| crystal | space group | case | theory | tensile Cauchy stress σ at a strain of 1% [GPa] | tensile Cauchy stress σ at a strain of 2.5% [GPa] | tensile Cauchy stress σ at a strain of 5% [GPa] | tensile Cauchy stress σ at a strain of 7.5% [GPa] | tensile Cauchy stress σ at a strain of 10% [GPa] | tensile Cauchy stress σ at a strain of 11.2% [GPa] |
|---|---|---|---|---|---|---|---|---|---|
| AlN | P63mc | ordered substitutional alloy with Be occupying 1/8 of the Al sites, B4 parent lattice, cell formula Al7BeN8, cell symmetry P3m1, total charge 0, tensile axis [0001], uniaxial stress conditions | DFT-PBEsol | 1.85 | 4.85 | 11.2 | 19.3 | 27.0 | 30.1 |